Calculated properties

| compound | system | theory | remark | energy of reactive adsorption from the gas phase, negative for exothermic adsorption [eV] |
|---|---|---|---|---|
| AlMe2(OiPr) adsorbed on dried amorphous SiO2, with strained, exposed Si and 1.4 free OH per nm² | coverage 0.69 per nm², reacted: its Al on 1 O, its O on 1 Si, inserted into a surface bond, and in the surface 1 Si-O bond opened | r2SCAN+rVV10 | this method missed its lab check; one small patch, and a learned potential made the glass; counts from the monomer, though the vapour can be largely dimers; the surface is metastable, as it has a lower form; other products may be lower | -3.65 |
| BuPO3H2 adsorbed on Si(100)-(2×1), with one Cl on each dimer atom | coverage 0.42 per nm², reacted: 1 of its O on 1 Si, Cl came loose from the slab, and in the surface 1 Si-Cl bond opened | ωB97M-V//r2SCAN+rVV10 | not checked against measurements; other products may be lower | -1.09 |